At the PET-MAD-S 1.6 (machine-learned potential) level, ordered Mo0.5W0.5Pt2 (C2/m) shows a bulk modulus of 259 GPa.
At the r²SCAN level, SrCuGe3 (I4mm) shows a bulk modulus of 71 GPa.
At the r²SCAN level, HfCr3Al2C2 (P3m1) shows a bulk modulus of 180 GPa.
At the PET-OMat-S (machine-learned potential) level, YFe (P6_3/mmc) shows a bulk modulus of 81 GPa.